Relaxed structures from a DFT study of an Al vacancy near the interface of pseudomorphic Al0.25Ga0.75N on GaN(0001)

They can include metastable forms and reference structures, such as a clean host or a free molecule. Learned potentials proposed many of the starting structures, and made any amorphous part.

A periodic cell (Al39Ga280N320, charge +2, net moment 1 μB), relaxed in HSE06:
639
Lattice="12.7344 11.0283 0 -12.7344 11.0283 0 0 0 25.7721" pbc="T T T"
N 0.001 1.841 0.71
N -4.777 4.595 0.711
N -1.589 4.593 0.71
N 1.59 4.592 0.713
N 4.776 4.592 0.715
N -6.368 7.355 0.667
N -3.184 7.354 0.714
N 0 7.35 0.669
N 3.182 7.352 0.714
N 6.365 7.351 0.67
N -11.141 10.111 0.71
N -7.962 10.11 0.712
N -4.775 10.109 0.714
N -1.595 10.107 0.715
N 1.592 10.107 0.714
N 4.772 10.108 0.713
N 7.96 10.109 0.711
N 11.141 10.11 0.708
N -9.552 12.867 0.669
N -6.369 12.868 0.715
N -3.186 12.865 0.671
N -0.001 12.868 0.714
N 3.182 12.867 0.667
N 6.366 12.87 0.71
N 9.551 12.867 0.664
N -4.78 15.621 0.715
N -1.591 15.623 0.713
N 1.589 15.624 0.711
N 4.777 15.625 0.711
N -3.185 18.383 0.712
N 0 18.383 0.665
N 3.183 18.386 0.709
Ga -3.184 3.671 1.334
Ga 3.182 3.67 1.341
Ga -4.782 6.437 1.336
Ga -1.588 6.435 1.337
Ga 1.586 6.435 1.339
Ga 4.778 6.435 1.34
Ga -9.552 9.192 1.35
Ga -6.369 9.186 1.339
Ga -0.001 9.183 1.338
Ga 6.365 9.184 1.335
Ga 9.549 9.191 1.346
Ga -4.772 11.95 1.34
Ga -1.598 11.949 1.338
Ga 1.596 11.95 1.336
Ga -11.139 11.951 1.338
Ga -7.965 11.95 1.341
Ga 4.769 11.95 1.334
Ga 7.962 11.951 1.333
Ga 11.137 11.951 1.334
Ga -3.185 14.698 1.338
Ga 0 14.705 1.348
Ga 3.183 14.7 1.334
Ga 6.366 14.706 1.347
Ga -4.782 17.464 1.337
Ga -1.588 17.465 1.334
Ga 1.587 17.466 1.334
Ga 4.779 17.466 1.335
Ga -0.001 20.214 1.334
Ga -0.001 3.676 1.351
Ga -3.185 9.19 1.352
Ga 3.182 9.189 1.351
Ga -6.369 14.704 1.354
N -3.187 3.674 3.294
N -0.003 3.675 3.305
N 3.179 3.671 3.301
N -4.782 6.435 3.296
N -1.594 6.433 3.297
N 1.586 6.43 3.299
N 4.772 6.429 3.3
N -9.554 9.191 3.304
N -6.373 9.189 3.299
N -3.189 9.189 3.307
N -0.004 9.184 3.297
N 3.179 9.185 3.305
N 6.362 9.184 3.294
N 9.546 9.189 3.299
N -11.145 11.947 3.298
N -7.966 11.948 3.301
N -4.78 11.947 3.301
N -1.599 11.946 3.297
N 1.59 11.946 3.295
N 4.769 11.946 3.293
N 7.956 11.947 3.291
N 11.136 11.948 3.293
N -6.373 14.701 3.309
N -3.189 14.699 3.297
N -0.003 14.703 3.302
N 3.18 14.701 3.293
N 6.363 14.705 3.301
N -4.783 17.459 3.296
N -1.594 17.461 3.292
N 1.587 17.463 3.293
N 4.773 17.464 3.295
N -0.004 20.216 3.293
Ga -0.006 1.836 3.93
Ga -4.779 4.596 3.928
Ga -1.597 4.594 3.932
Ga 1.589 4.593 3.936
Ga 4.77 4.592 3.938
Ga -3.188 7.35 3.932
Ga -0.003 7.349 3.937
Ga 3.179 7.348 3.935
Ga 6.362 7.349 3.934
Ga -6.372 7.353 3.936
Ga -11.148 10.107 3.93
Ga -7.963 10.109 3.936
Ga -4.781 10.108 3.936
Ga -1.595 10.107 3.932
Ga 1.587 10.107 3.931
Ga 4.771 10.108 3.928
Ga 7.952 10.108 3.925
Ga 11.138 10.108 3.925
Ga -9.556 12.864 3.938
Ga -6.372 12.863 3.938
Ga -3.188 12.863 3.936
Ga -0.004 12.863 3.929
Ga 3.179 12.865 3.931
Ga 6.362 12.865 3.926
Ga 9.544 12.866 3.929
Ga -4.78 15.621 3.933
Ga -1.597 15.621 3.927
Ga 1.589 15.623 3.927
Ga 4.77 15.624 3.928
Ga -3.189 18.377 3.926
Ga -0.004 18.378 3.929
Ga 3.18 18.379 3.93
N -0.01 1.836 5.892
N -4.782 4.596 5.889
N -1.597 4.592 5.894
N 1.587 4.588 5.9
N 4.766 4.587 5.903
N -3.189 7.349 5.893
N -0.004 7.345 5.897
N 3.176 7.344 5.898
N 6.357 7.345 5.894
N -6.374 7.355 5.896
N -11.151 10.104 5.892
N -7.967 10.111 5.9
N -4.785 10.108 5.899
N -1.597 10.104 5.893
N 1.585 10.104 5.891
N 4.767 10.105 5.888
N 7.948 10.106 5.885
N 11.133 10.106 5.885
N -9.56 12.861 5.902
N -6.378 12.862 5.903
N -3.193 12.86 5.896
N -0.007 12.862 5.889
N 3.176 12.864 5.888
N 6.358 12.865 5.885
N 9.54 12.865 5.888
N -4.785 15.616 5.895
N -1.599 15.618 5.886
N 1.586 15.621 5.886
N 4.768 15.624 5.888
N -3.193 18.375 5.885
N -0.008 18.376 5.887
N 3.177 18.381 5.892
Ga -3.193 3.675 6.519
Ga -0.007 3.673 6.528
Ga 3.176 3.669 6.533
Ga -4.783 6.433 6.524
Ga -1.599 6.43 6.525
Ga 1.586 6.425 6.531
Ga 4.767 6.426 6.53
Ga -9.558 9.189 6.527
Ga -6.377 9.191 6.531
Ga -3.19 9.188 6.525
Ga -0.006 9.185 6.525
Ga 3.176 9.185 6.523
Ga 6.357 9.186 6.519
Ga 9.539 9.185 6.513
Ga -11.157 11.941 6.517
Ga -7.969 11.945 6.533
Ga -4.784 11.945 6.532
Ga -1.597 11.943 6.523
Ga 1.585 11.943 6.52
Ga 4.767 11.944 6.519
Ga 7.947 11.944 6.515
Ga 11.129 11.943 6.515
Ga -6.375 14.7 6.533
Ga -3.189 14.7 6.521
Ga -0.005 14.7 6.518
Ga 3.178 14.702 6.519
Ga 6.359 14.703 6.519
Ga -4.783 17.457 6.52
Ga -1.601 17.456 6.515
Ga 1.585 17.458 6.518
Ga 4.769 17.46 6.523
Ga -0.012 20.213 6.515
N -3.194 3.676 8.48
N -0.004 3.669 8.501
N 3.174 3.656 8.508
N -4.786 6.437 8.485
N -1.599 6.428 8.487
N 1.586 6.414 8.499
N 4.765 6.415 8.497
N -9.56 9.195 8.5
N -6.385 9.198 8.499
N -3.194 9.188 8.489
N -0.007 9.18 8.486
N 3.174 9.179 8.486
N 6.353 9.181 8.479
N 9.533 9.182 8.474
N -11.167 11.936 8.482
N -4.794 11.947 8.499
N -1.601 11.941 8.484
N 1.583 11.94 8.48
N 4.765 11.942 8.478
N 7.943 11.942 8.474
N 11.124 11.942 8.476
N -7.981 11.951 8.508
N -6.379 14.696 8.506
N -3.191 14.697 8.482
N -0.006 14.699 8.48
N 3.177 14.702 8.478
N 6.358 14.704 8.481
N -4.786 17.454 8.48
N -1.604 17.453 8.474
N 1.585 17.459 8.478
N 4.767 17.464 8.484
N -0.017 20.211 8.476
Ga -0.023 1.824 9.106
Ga -4.786 4.597 9.111
Ga -1.604 4.591 9.114
Ga 1.591 4.581 9.133
Ga 4.762 4.582 9.132
Ga -3.191 7.348 9.116
Ga -0.005 7.343 9.118
Ga 3.176 7.344 9.12
Ga 6.359 7.345 9.111
Ga -6.378 7.355 9.117
Ga -11.168 10.1 9.106
Ga -7.971 10.117 9.133
Ga -4.784 10.106 9.121
Ga -1.596 10.103 9.116
Ga 1.583 10.104 9.114
Ga 4.765 10.105 9.112
Ga 7.942 10.105 9.106
Ga 11.122 10.101 9.099
Ga -9.59 12.844 9.116
Ga -6.383 12.86 9.132
Ga -3.19 12.861 9.114
Ga -0.006 12.86 9.112
Ga 3.174 12.863 9.108
Ga 6.353 12.863 9.109
Ga 9.529 12.864 9.101
Ga -4.776 15.62 9.113
Ga -1.598 15.617 9.109
Ga 1.587 15.619 9.109
Ga 4.766 15.623 9.112
Ga -3.193 18.372 9.106
Ga -0.013 18.369 9.101
Ga 3.173 18.376 9.112
N -0.038 1.816 11.077
N -4.783 4.604 11.073
N -1.595 4.585 11.078
N 1.617 4.553 11.129
N 4.749 4.559 11.121
N -3.186 7.345 11.078
N 0.007 7.329 11.081
N 3.177 7.334 11.084
N 6.354 7.336 11.072
N -6.381 7.372 11.079
N -11.182 10.093 11.077
N -4.789 10.11 11.085
N -1.593 10.099 11.078
N 1.583 10.102 11.075
N 4.764 10.104 11.072
N 7.936 10.106 11.067
N 11.117 10.099 11.058
N -7.981 10.153 11.128
N -9.64 12.815 11.116
N -6.408 12.857 11.122
N -3.197 12.858 11.075
N -0.008 12.858 11.072
N 3.173 12.865 11.066
N 6.35 12.867 11.069
N 9.522 12.867 11.058
N -4.774 15.618 11.075
N -1.599 15.616 11.069
N 1.59 15.625 11.069
N 4.765 15.634 11.073
N -3.194 18.369 11.066
N -0.015 18.365 11.057
N 3.173 18.389 11.077
Ga 3.188 3.591 11.723
Ga -3.2 3.672 11.701
Ga -0.013 3.656 11.69
Ga -4.788 6.442 11.708
Ga -1.595 6.425 11.71
Ga 1.595 6.41 11.719
Ga 4.767 6.423 11.71
Ga -9.576 9.194 11.69
Ga -6.383 9.206 11.719
Ga -3.188 9.185 11.7
Ga -0.001 9.174 11.71
Ga 3.175 9.183 11.698
Ga 6.351 9.182 11.704
Ga 9.524 9.18 11.686
Ga -4.783 11.943 11.711
Ga -1.596 11.939 11.707
Ga 1.588 11.943 11.707
Ga 4.761 11.946 11.706
Ga 7.936 11.945 11.703
Ga 11.09 11.93 11.69
Ga -8.029 11.994 11.723
Ga -6.353 14.709 11.706
Ga -3.18 14.696 11.708
Ga -0.001 14.699 11.694
Ga 3.178 14.701 11.705
Ga 6.356 14.707 11.694
Ga -4.781 17.459 11.706
Ga -1.602 17.451 11.703
Ga 1.579 17.459 11.701
Ga 4.766 17.469 11.708
Ga -0.044 20.19 11.69
Ga -11.237 11.896 11.758
N 0.034 3.597 13.641
N 3.178 9.168 13.649
N 9.524 9.184 13.635
N -9.603 9.268 13.641
N 11.07 11.945 13.65
N 0.008 14.702 13.643
N 6.36 14.717 13.644
N -3.188 3.643 13.664
N -1.552 6.422 13.672
N 1.595 6.359 13.688
N 4.802 6.426 13.676
N -4.822 6.476 13.671
N 0.007 9.123 13.672
N -6.425 9.233 13.688
N -3.194 9.187 13.651
N 6.353 9.15 13.666
N -4.76 11.97 13.677
N -1.619 11.951 13.67
N 1.621 11.955 13.669
N 4.737 11.962 13.668
N 7.971 11.966 13.665
N -6.312 14.731 13.655
N -3.166 14.664 13.671
N 3.185 14.675 13.668
N -4.803 17.484 13.669
N -1.567 17.474 13.666
N 1.557 17.491 13.663
N 4.787 17.513 13.67
N -0.044 20.169 13.65
N 3.342 3.355 13.836
N -8.156 12.244 13.836
Ga 0.007 1.731 14.207
Ga -11.233 10.178 14.207
Ga 1.575 4.512 14.33
Ga -4.786 4.608 14.281
Ga -1.587 4.563 14.282
Ga 4.889 4.619 14.333
Ga -3.181 7.346 14.287
Al 0.012 7.317 14.274
Ga 3.186 7.34 14.299
Al -6.387 7.383 14.273
Al 6.375 7.358 14.274
Ga -8.037 10.139 14.33
Ga -4.776 10.113 14.299
Ga -1.587 10.093 14.287
Ga 1.592 10.1 14.288
Ga 4.764 10.107 14.287
Ga 7.943 10.111 14.282
Ga 11.102 10.095 14.27
Ga -6.285 12.947 14.333
Al -3.165 12.865 14.276
Ga 0.005 12.865 14.286
Al 3.18 12.868 14.271
Ga 6.353 12.876 14.283
Al 9.528 12.868 14.265
Ga -4.72 15.649 14.299
Ga -1.574 15.621 14.287
Ga 1.595 15.626 14.283
Ga 4.77 15.639 14.283
Ga -3.182 18.386 14.285
Al -0.009 18.374 14.266
Ga 3.159 18.409 14.281
N -9.129 13.109 14.44
N -9.373 12.968 15.825
N 0.027 1.867 16.173
N -4.802 4.586 16.236
N -1.547 4.567 16.232
N 1.582 4.564 16.249
N 0.012 7.341 16.165
N -6.367 7.369 16.163
N -3.175 7.384 16.24
N 3.193 7.385 16.249
N 6.381 7.363 16.167
N -11.105 10.123 16.173
N -7.988 10.116 16.248
N -4.737 10.097 16.248
N -1.613 10.088 16.241
N 1.626 10.09 16.242
N 4.747 10.095 16.242
N 7.992 10.1 16.237
N 11.112 10.097 16.225
N -3.163 12.871 16.168
N 0.01 12.905 16.241
N 3.187 12.872 16.165
N 6.368 12.91 16.239
N 9.556 12.872 16.158
N -4.775 15.62 16.25
N -1.546 15.614 16.242
N 1.569 15.617 16.238
N 4.808 15.621 16.238
N -3.173 18.425 16.239
N 0.007 18.392 16.159
N 3.183 18.439 16.231
N 4.858 4.606 16.259
N -6.313 12.929 16.259
Ga -3.184 3.672 16.843
Al 0.005 3.668 16.83
Ga 3.23 3.737 16.816
Ga -4.78 6.442 16.845
Ga -1.578 6.432 16.845
Al -9.556 9.203 16.83
Al -3.171 9.186 16.846
Ga 0.008 9.179 16.848
Al 3.188 9.197 16.847
Al 9.549 9.197 16.841
Ga -11.17 11.934 16.777
Ga 11.129 11.95 16.826
Ga -7.881 11.957 16.816
Ga 1.607 11.953 16.848
Ga 4.77 11.958 16.847
Ga 7.964 11.959 16.844
Al 0.013 14.708 16.844
Ga 3.189 14.702 16.846
Al 6.368 14.713 16.84
Ga -1.577 17.472 16.848
Ga 1.589 17.472 16.844
Ga 4.782 17.476 16.843
Ga -0.008 20.215 16.827
Ga 1.592 6.449 16.855
Ga 4.804 6.475 16.867
Ga -6.351 9.183 16.854
Ga 6.372 9.196 16.85
Ga -4.72 11.949 16.867
Ga -1.579 11.949 16.851
Al -6.318 14.73 16.876
Ga -3.157 14.701 16.857
Ga -4.766 17.482 16.857
N 3.204 3.631 18.75
N 0.01 3.674 18.712
N -9.549 9.204 18.712
N -3.177 9.192 18.734
N 3.189 9.191 18.736
N 9.559 9.199 18.729
N -11.072 11.991 18.716
N -7.988 11.988 18.75
N -6.347 14.715 18.748
N 0.009 14.709 18.734
N 6.372 14.712 18.73
N -3.177 3.644 18.794
N 1.569 6.448 18.801
N -4.805 6.459 18.798
N -1.552 6.45 18.797
N 4.817 6.458 18.81
N 0.007 9.15 18.802
N -6.365 9.165 18.8
N 6.374 9.158 18.803
N -4.731 11.97 18.81
N -1.615 11.967 18.804
N 1.631 11.968 18.803
N 4.749 11.97 18.802
N 7.999 11.973 18.797
N 11.127 11.975 18.778
N -3.17 14.671 18.808
N 3.19 14.673 18.8
N -4.798 17.489 18.808
N -1.55 17.49 18.8
N 1.566 17.489 18.796
N 4.81 17.491 18.796
N 0.014 20.198 18.779
Ga 0.013 1.853 19.389
Ga -4.779 4.597 19.408
Ga -1.58 4.592 19.405
Ga 1.593 4.589 19.396
Ga 4.8 4.6 19.411
Al -6.364 7.358 19.408
Ga -3.178 7.36 19.41
Al 0.005 7.352 19.41
Ga 3.189 7.367 19.418
Al 6.379 7.362 19.418
Ga -11.125 10.117 19.389
Ga -7.963 10.114 19.395
Ga -4.758 10.106 19.417
Ga -1.59 10.106 19.413
Ga 1.604 10.108 19.413
Ga 4.774 10.111 19.413
Ga 7.971 10.113 19.41
Ga 11.143 10.113 19.401
Al -9.533 12.877 19.392
Ga -6.35 12.884 19.411
Al -3.168 12.871 19.418
Ga 0.009 12.878 19.413
Al 3.189 12.871 19.409
Ga 6.372 12.881 19.408
Al 9.558 12.873 19.4
Ga -4.759 15.632 19.424
Ga -1.57 15.627 19.414
Ga 1.593 15.625 19.41
Ga 4.786 15.626 19.408
Ga -3.173 18.398 19.413
Al 0.009 18.391 19.402
Ga 3.188 18.395 19.405
N 0.015 1.875 21.34
N 1.571 4.573 21.348
N -6.364 7.359 21.293
N 0.006 7.351 21.295
N 6.373 7.355 21.302
N -11.104 10.106 21.34
N -7.988 10.103 21.347
N -9.544 12.871 21.272
N -3.177 12.87 21.302
N 3.188 12.871 21.296
N 9.56 12.869 21.287
N 0.007 18.391 21.288
N -4.802 4.581 21.362
N -1.55 4.576 21.358
N 4.81 4.577 21.359
N -3.178 7.391 21.364
N 3.188 7.391 21.368
N -4.738 10.094 21.367
N -1.619 10.092 21.367
N 1.628 10.092 21.367
N 4.747 10.094 21.367
N 7.996 10.095 21.364
N 11.117 10.097 21.354
N -6.365 12.905 21.359
N 0.005 12.908 21.367
N 6.373 12.908 21.363
N -4.8 15.61 21.373
N -1.553 15.612 21.367
N 1.565 15.612 21.364
N 4.812 15.612 21.363
N -3.177 18.424 21.366
N 3.188 18.429 21.357
Ga -3.179 3.67 21.968
Al 0.008 3.677 21.963
Ga 3.189 3.669 21.972
Ga -4.779 6.441 21.972
Ga -1.579 6.438 21.972
Ga 1.589 6.437 21.971
Ga 4.788 6.442 21.976
Al -9.547 9.199 21.963
Ga -6.364 9.187 21.97
Al -3.178 9.191 21.976
Ga 0.005 9.182 21.975
Al 3.187 9.194 21.976
Ga 6.372 9.187 21.975
Al 9.556 9.197 21.971
Ga -11.126 11.958 21.968
Ga -7.962 11.957 21.972
Ga -4.761 11.954 21.976
Ga -1.592 11.953 21.977
Ga 1.605 11.955 21.974
Ga 4.772 11.956 21.972
Ga 7.972 11.957 21.969
Ga 11.142 11.956 21.964
Al -6.361 14.708 21.974
Ga -3.174 14.7 21.979
Al 0.007 14.709 21.975
Ga 3.188 14.7 21.972
Al 6.371 14.709 21.971
Ga -4.776 17.472 21.979
Ga -1.577 17.473 21.972
Ga 1.589 17.473 21.969
Ga 4.786 17.472 21.97
Ga 0.006 20.218 21.965
N -3.18 3.639 23.923
N 3.186 3.636 23.923
N 0.005 3.676 23.855
N -4.808 6.456 23.926
N -1.555 6.453 23.926
N 1.56 6.451 23.925
N 4.812 6.452 23.928
N -9.549 9.197 23.855
N -6.368 9.155 23.924
N -3.182 9.191 23.867
N 0.002 9.15 23.929
N 3.185 9.19 23.867
N 6.37 9.153 23.929
N 9.555 9.194 23.862
N -11.104 11.971 23.919
N -7.992 11.971 23.923
N -4.741 11.97 23.928
N -1.624 11.968 23.93
N 1.628 11.968 23.928
N 4.744 11.969 23.927
N 7.997 11.97 23.924
N 11.114 11.972 23.918
N -6.366 14.706 23.864
N -3.181 14.667 23.931
N 0.003 14.707 23.866
N 3.186 14.668 23.926
N 6.369 14.708 23.863
N -4.807 17.484 23.931
N -1.554 17.485 23.926
N 1.56 17.486 23.923
N 4.811 17.486 23.924
N 0.005 20.185 23.919
Ga 0.003 1.846 24.53
Ga -4.778 4.595 24.53
Ga -1.584 4.593 24.529
Ga 1.589 4.592 24.532
Ga 4.782 4.593 24.535
Al -6.366 7.356 24.54
Ga -3.182 7.358 24.533
Al 0.002 7.352 24.541
Ga 3.185 7.358 24.533
Al 6.369 7.354 24.543
Ga -11.135 10.11 24.53
Ga -7.963 10.11 24.532
Ga -4.77 10.108 24.533
Ga -1.594 10.107 24.535
Ga 1.598 10.108 24.534
Ga 4.772 10.109 24.533
Ga 7.966 10.11 24.53
Ga 11.142 10.111 24.528
Al -9.548 12.868 24.543
Ga -6.365 12.874 24.535
Al -3.181 12.868 24.544
Ga 0.002 12.873 24.533
Al 3.185 12.869 24.54
Ga 6.369 12.874 24.53
Al 9.554 12.869 24.537
Ga -4.777 15.623 24.534
Ga -1.584 15.624 24.533
Ga 1.59 15.624 24.53
Ga 4.781 15.624 24.53
Ga -3.18 18.389 24.532
Al 0.003 18.385 24.538
Ga 3.185 18.391 24.528
